| Formula | Symmetry | System | Method | Remark | Result |
|---|---|---|---|---|---|
| Si2N2O | Cmc2_1, orthorhombic | manganese at the silicon position (Mn_Si), charge 0, spin 3/2, about C1 symmetry, nucleus: Si with 1 O at 1.62 Å and 3 N at 1.72 to 1.73 Å, 2.97 Å from the atom with the most spin | DFT-HSE06 | - | Voronoi spin population of the atom 0.007 electrons; site-projected net spin of s character (PAW sphere) 0.002 electrons; p-orbital spin population in the atom's PAW sphere 0.004 electrons; d contribution to the site's PAW-sphere spin magnetisation 0.001 electrons |
| a-MgAl2O4 | - | one H2O molecule | r2SCAN on r2SCAN+rVV10 geometries | not checked against measurements; a learned potential made the glass; for the intact gas, which may also react with the glass; may be too low, as a cell with no path isn't counted; in some cells the gas reacts beyond the saddle | activation energy for permeation, from the gas phase to the top of the easiest path through the glass (median of 2 cells) 2.40 eV; migration barrier from the lowest-energy site to the highest saddle point on the most favorable path through the glass, median across 2 simulation cells 2.55 eV |
| Hf diffusing along the Σ11 (113)[1-10] STGB of fcc Cu | - | - | DFT-r2SCAN | this method missed its lab check | diffusion activation energy along [1-10], including any defect formation 1.44 eV; diffusion activation energy along [33-2], including any defect formation 1.67 eV; minimum activation energy over directions, referenced to bulk diffusion -0.21 eV; lowest grain-boundary diffusion activation energy relative to bulk, including the segregation energy -0.60 eV |
| GaN | - | iridium at the gallium position (Ir_Ga), charge 0, spin 1, about Cs symmetry, nucleus: Ga with 4 N at 1.94 to 1.97 Å, 3.26 Å from the atom with the most spin | PBEsol on HSE06 geometries | - | ⁶⁹Ga quadrupolar coupling constant CQ 6.81 MHz; Voronoi spin population of the atom 0.005 electrons |
| 2×1-reconstructed Ge(100) slab with both atoms of every dimer singly H-terminated | - | Zr atom (in C6H18N3Zr; bonded to 3 N, and to Ge of the surface) of the adsorbed product of the step Ge-H* + Zr(NMe2)4 → Ge-Zr(NMe2)3* + HNMe2, surface coverage 0.78 nm⁻² | r2SCAN on r2SCAN+rVV10 geometries | the product may have lower forms | Bader atomic charge q(Zr) in the electronic ground state 2.17 e; Q_Bader of Zr (final state, incl. core-hole charge) 1.96 e; gain in QTAIM electron population of the adsorbate due to the core hole (exaggerates the charge transfer) 0.45 |
| Y interstitial in a-Ir45Ta55 | - | relaxed from the largest voids, site-averaged | PBEsol on r2SCAN geometries | the same calculation in r2SCAN missed its lab check; a learned potential made the glass; single hops understate the barrier to diffusion | lowest single-hop migration barrier 3.04 eV |
| α-Al2O3 | R-3c | As on O's site, net spin 1 μB at charge +4 and 0 μB at charge +3 | DD-r2SCAN | it has rearranged away from the named sites; an unsure charge correction; such values missed their lab check | vertical PL energy, conduction band electron captured by the defect at q = +4 4.33 eV; vertical optical ionization energy, electron to the conduction band, initial charge state +3 7.75 eV; vertical emission energy for radiative hole capture at charge state +3 2.40 eV; vertical excitation energy from the VBM to the defect level, initial charge state +4 5.82 eV |
| gas-phase ligand-exchange reaction InF3 + SiH2Cl2 → InHF2 + SiHCl2F | - | - | PW6B95-D3(BJ)//ωB97X-D3(BJ) | not checked against measurements | enthalpy of the singlet transition state relative to the separated reactants at 298 K -14.7 kJ mol⁻¹ |
| N on O's site with added F near the interface of amorphous HfO2 on amorphous In2O3 | - | 0.6 Å into the amorphous In2O3 from interface 1 | HISS | one site in one model; includes a wider rearrangement of the stack; an unsure charge correction; the defect moves or rebonds away from this site; its depth differs with its charge; not checked against measurements | binding energy Eb referenced to an isolated F atom, positive for a bound state, for the Fermi level at the valence band maximum of amorphous In2O3 1.78 eV; binding energy of F relative to a free F atom (positive if bound), Fermi level at midgap of amorphous In2O3 3.26 eV |
| bixbyite In2O3 | Ia-3 | Mo on In's site next to interstitial F, charge 0, spin 1, on the In site with 6 O at a mean 2.19 Å, about C1 symmetry, nucleus: In with 6 O at 2.11 to 2.21 Å, 3.41 Å from the atom with the most spin | r2SCAN on HSE06 geometries | the isotropic part lacks core polarization | isotropic hyperfine coupling constant a_iso for ¹¹⁵In 96.2 MHz; axial component of the ¹¹⁵In hyperfine tensor, (A∥ − a_iso)/2 0.85 MHz |
| AlN | - | cobalt at the aluminum position (Co_Al), charge +1, spin 5/2, about C3v symmetry, nucleus: Al with 4 N at 1.88 to 1.92 Å, 3.1 Å from the atom with the most spin, mean of 3 alike | DFT-HSE06 | the isotropic part lacks core polarization | isotropic ²⁷Al HFCC -0.47 MHz; ²⁷Al dipolar hyperfine coupling b (A∥ = a_iso + 2b) 0.85 MHz |
| α-PbO2-type (TiO2)_16 cell with Sc occupying 1 and P occupying 1 of the Ti positions | - | lowest-energy config. found, stress σ = 0 | DFT-PBEsol | the same calculation in r2SCAN+rVV10 missed its lab check; these methods wrongly put other TiO2 phases below rutile; the α-PbO2-type cell's phonons weren't tested | energy relative to rutile -23.5 meV per formula unit |